Computed values

DFT-r2SCAN predicts that Cr substituting for Ti (6-fold site) in Ti4Cu2O (space group Fd-3m) (1 in 16) has a density of states within about 0.4 eV of the Fermi level of 0.736 states/eV per atom, a spin polarisation near the Fermi level of -11.71 %, a net spin moment of the cell of 9.748 μB and a largest spin moment on one atom of 2.857 μB.
LAK gives a neutral selenium interstitial in K3BiAs6Se12 (space group P-3, No. 147) (44-atom supercell) a computed widest gap near the Fermi level of 1.935 eV and a computed gap between filled and empty levels of 1.935 eV.